DFT results

compound, case, theory, remark, gallium-71 quadrupolar coupling C_Q [MHz]
amorphous InGaZnO4 (cooled at 270 K/ps), "Ga atom (bonded to 5 O at 1.86 to 2.03 Å), defect-free, quenched sample 4", HSE06 on r2SCAN geometries, "such values missed their lab check; a learned potential made the glass; the sign means little, as η is near 1", 5.9